{"formula": "beta-Si3N4", "sg": "P63/m", "case": "Fe on Si's site, charge 0, spin 2, about Cs symmetry, nucleus: N with 2 Si at 1.70 to 1.71 Å and 1 Fe at 1.86 Å, 1.86 Å from the atom with the most spin, mean of 2 alike", "xc": "HSE06", "remark": "the ground state is unsure", "isotropic hyperfine parameter A_iso of ¹⁴N [MHz]": 5.87, "¹⁴N dipolar HFCC A_dip (A∥ = A_iso + 2A_dip) [MHz]": 1.44, "¹⁴N nuclear quadrupole coupling constant [MHz]": -0.84, "EFG asymmetry parameter η": 0.62, "N↑ − N↓ in the atom's Voronoi cell [electrons]": 0.140, "net s-electron spin within the atom's projector augmented-wave sphere [electrons]": 0.009}